- Pd₂In₃(101̄0) [#164], t_film = 12.0 Å: PBE γ_surf 0.98 J/m2
- vacancy-ordered double perovskite Cs2SnBr6 [Fm-3m], (111) surface, 12.5 Å film: HSE06@PBE ionisation energy 7.09 eV
- B1 indium mononitride: PBE largest normal-mode wavenumber at the simulation cell's Brillouin-zone center 454.5 1/cm
- A-type Y2O3 [P-3m1], (11-20) surface, 11.0 Å film: PBE mean nearest-neighbour distance 2.204 Å, slab thickness d between the centres of the outermost atoms 9.406 Å, shortest interatomic contact 2.095 Å
- Fe2Co4Ni [C2/m]: MEAM (force field) wavenumber of the lowest-lying optical phonon at the Brillouin zone centre (negative if imaginary) 130.1 1/cm
- PbSnSSe [R3m], (11-20) surface, 8.4 Å film: PBE EA 3.49 eV
- Zr₂CoNi₃Si₄ [#21]: SevenNet-l3i5 (machine-learned potential) Voigt–Reuss–Hill shear modulus 57.40 GPa, Hill-averaged Young's modulus 156.1 GPa, largest normal-mode wavenumber at the simulation cell's Brillouin-zone center 474.5 1/cm, Poisson's ratio (Voigt–Reuss–Hill average) 0.359, aggregate compressional wave velocity V_P 6.395 km s⁻¹, polycrystalline shear wave velocity 2.997 km s⁻¹
- cubic K2PtBr6 [Fm-3m], (111) surface, 18.3 Å film: PBE EA 4.97 eV
- BiSbSeTe2 [R3m], sheet, 3 layers: HSE06 calculated E_g (direct) 0.517 eV
- ordered Ge₀.₅Si₂.₅N₄ [#6], Siᵢ (q = 0), 28-site supercell: PBE+D3(BJ) calculated widest gap in the density of states around E_F 1.599 eV, calculated E_LUMO − E_HOMO 1.599 eV
- NiTiO2Br2 [Pmm2]: LDA+U (remark: doubtful) m_h* (harmonic average over directions) 0.784 m0
- ordered Ge₀.₇₅Si₀.₂₅ [#156], Al_Si, 1 out of 9: PBE substitutional energy 0.10 eV
- WSiC₂ [#156], Fe_W, 11.1% Fe doping: PBEsol density of electronic states g(E) within roughly 0.4 eV on either side of the Fermi level 0.345 states/eV per atom, DOS spin polarization near E_F 1.81 %, net μ_spin per cell 2.384 Bohr magnetons, largest atomic spin magnetic moment 1.727 Bohr magnetons
- low quartz (silicon(IV) oxide), (0001) facet, t_film = 7.3 Å: HSEsol ionisation energy 9.73 eV; vs experiment: SiO2 (amorphous): ionisation energy 9.4 eV
- wurtzite aluminium nitride [#186], Nᵢ (q = 0), 48-site supercell: LDA net μ_spin per cell 1 Bohr magnetons, largest atomic spin magnetic moment 0.598 Bohr magnetons
- B20 RuGe(0 0 1) [#198], t_film = 12.0 Å: WC WF 4.65 eV
- Mg₂ZnO₃ [#11]: vdW-DF heat of formation -2.51 eV/atom
- La₂CCl(112̄0) [#166], t_film = 7.6 Å: SevenNet-l3i5 (machine-learned potential) γ_surf 0.37 J/m2
- antiperovskite Y₃InC, Y_In (q = 0), 35-site supercell: PBEsol (remark: doubtful: the moment doesn't fit the electron count, so bands are partly filled on this k-mesh) net μ_spin per cell 4.505 Bohr magnetons, largest atomic spin magnetic moment 0.428 Bohr magnetons
- WMoN(1 0 0) [#119], t_film = 6.3 Å: rSCAN (remark: doubtful: it includes the strain energy of another functional's geometry) γ_surf 2.08 J/m2
- ordered InAs₀.₅Sb₀.₅(1 0 0) [#31], t_film = 6.8 Å: MACE-MPA-0 (machine-learned potential) γ_surf 0.42 J/m2
- TiGe [P63/mmc], (0001) surface, 10.1 Å film: PBEsol electronic density of states at the Fermi level N(E_F) 0.279 states/eV per atom
- ZrMn4Al8 [I4/mmm]: PET-OMat-S (machine-learned potential) bulk modulus B 124 GPa
- cubic spinel zinc indate, V_Zn (q = 0), 28-site supercell: PBE average nearest-neighbor outward relaxation at the defect site 0.184 Å, largest displacement magnitude among host-lattice atoms 0.184 Å